crystal	space group	case	method	remark	result
Al3 As2 Ga1 P1 Sb1	Cm	-	PBEsol	-	ΔEf -0.33 eV atom⁻¹
S8 Ta1 V2 W1	P3m1	-	LDA	doubtful	ΔEf -1.08 eV atom⁻¹
BaZrP2O8	P-3m1	-	r2SCAN+D3(BJ)	-	frequency of the lowest Γ-point optical mode (negative values denote imaginary frequencies) -70.85 cm-1; mean high-frequency relative permittivity 2.941; mean long-wavelength refractive index 1.715; extraordinary minus ordinary refractive index -0.002
Cu1 In1 Pd1 Ti1	F-43m	-	r2SCAN+D3(BJ)-ATM+SOC	-	ΔEf -0.41 eV atom⁻¹
O2 Ti3 V1 Zr2	Imm2	-3.6% uniaxial strain along [010]	HSE06	-	D(E) averaged from about 0.2 eV below to about 0.2 eV above EF 0.419 states/eV per atom; strain energy Es 16.09 meV/atom; stress along the uniaxial loading direction (positive for tension) -10.16 GPa
Ni3 Ti4 W1	P4/mmm	-	LDA	-	V/N 13.3 Å³/atom
Cl2 Cr1 O2 Sr2	I4/mmm	on the lattice of Sr2CoO2Cl2	r2SCAN	-	magnetic moment per atom 0.57 μB/atom
Mo1 O6 Ra2 Y1	Fm-3m	+1.5% biaxial strain in the (001) plane	PET-MAD-S 1.6 (machine-learned potential)	without LO-TO splitting	highest optical phonon frequency at Γ 651 cm-1
Ag2 Al1 Cu2	I4/mmm	-	PBEsol	-	frequency of the lowest Γ-point optical mode (negative values denote imaginary frequencies) 104.2 cm-1
Cl5 Cs2 Ge1 I1	I4mm	-	AM05	-	calculated minimum direct band gap 1.022 eV
Se1 Si1 Zr3	Cmcm	-	PBEsol	without LO-TO splitting	highest optical phonon frequency at Γ 358 cm-1
Ba10 Ca1 La1	I4/mmm	+1% biaxial strain in the (100) plane	r2SCAN	without LO-TO splitting	highest optical phonon frequency at Γ 108 cm-1
Li1 O1	Pnma	-	PET-OMAD-S (machine-learned potential)	-	ΔE relative to C2/m -4.53 meV/atom
LiSc2NbO6	R3	+1.5% biaxial strain in the (0001) plane	r2SCAN	-	strain energy Es 5.095 meV/atom; average in-plane stress (tensile positive) 4.637 GPa
As2 Ga2 In3 P3	Imm2	+2% biaxial strain in the (001) plane	PBEsol	-	strain energy Es 5.572 meV/atom; average in-plane stress (tensile positive) 1.801 GPa
Ac1 Ag1 O1 Se1	P4/nmm	+1.5% biaxial strain in the (110) plane, other dimensions held	r2SCAN	-	low-frequency dielectric constant 22.3
Ge2 Hf1 Nb2 Zr1	I4mm	-	MACE-MPA-0 (machine-learned potential)	-	frequency of the lowest Γ-point optical mode (negative values denote imaginary frequencies) 84.65 cm-1
Ga1 Hf2 Sb3	P-4m2	at 1.5 GPa	HSE06	without LO-TO splitting	highest optical phonon frequency at Γ 205 cm-1
As1 Ca4 Cd1	P4/mmm	-	r2SCAN	-	calculated bandgap 0.00 eV
Ge1 I1 Na1 O6	P312	-	LAK	-	orientationally averaged effective hole mass (harmonic average) 4.317 m₀
Ca3AlN3	P4/mmm	-	HSEsol	-	D(E) averaged from about 0.2 eV below to about 0.2 eV above EF 0.133 states/eV per atom; Hill-averaged shear modulus GH 39.22 GPa; modulus of elasticity (Hill average) 101.8 GPa; elastic stiffness constant C11 152.1 GPa; elastic stiffness constant C12 42.43 GPa; elastic stiffness constant C13 52.78 GPa
InAlTe3	R3c	-	PET-OMAD-S (machine-learned potential)	without LO-TO splitting	highest optical phonon frequency at Γ 247 cm-1
Au1 Cu1 Y2	Amm2	-	r2SCAN	-	D(E) averaged from about 0.2 eV below to about 0.2 eV above EF 0.761 states/eV per atom; average Fermi velocity 3.438 10⁵ m/s; direction-averaged ωp 3.746 eV; directionally averaged resistivity–mean free path product 15.30 10⁻¹⁶ Ω m²
Ag1 P1 S1	Pnma	-1.2% biaxial strain in the (001) plane	PBEsol	-	V/N 19.8 Å³/atom
Al3 Co4 Fe1	P4/mmm	-	r2SCAN	-	transverse elastic wave velocity in the polycrystal 4.328 km s⁻¹; Debye temperature derived from elastic moduli 634.2 K
C1 Ge2 Si1	Pmm2	-1.5% biaxial strain in the (001) plane	LDA	-	calculated bandgap 0.00 eV
Bi1 Cl6 Li1	P312	-	r2SCAN	-	ΔEf -0.97 eV atom⁻¹
TiIr2Au	P4/mmm	-	r2SCAN	-	V/N 14.9 Å³/atom
Au1 Br1 Cl1	P2_1/m	-	rVV10	-	ΔEf -0.35 eV atom⁻¹
ordered MgS0.25Se0.75	Pmmm	-	HSE06	-	calculated minimum direct band gap 2.777 eV
TaW4	R-3m	+1% biaxial strain in the (11-20) plane	LDA	-	D(E) averaged from about 0.2 eV below to about 0.2 eV above EF 0.398 states/eV per atom
InAlPAs	Pmm2	-	HSE06	without LO-TO splitting	highest optical phonon frequency at Γ 417 cm-1